[Pt(C3H2O4)(OH)2(H2O)2](aq), octahedral, singlet, ligand bound by 2 carboxyl O; ligand, in any protonation state: malonate | B3LYP-D4/C-PCM with 12 explicit outer waters | mean bond length from Pt to the ligand's carboxyl O 2.008 Å | mean bond length from Pt to hydroxide 1.989 Å | mean bond length from Pt to water 2.048 Å | number of hydrogen bonds donated to the outer waters 5 | number of hydrogen bonds accepted from the outer waters 5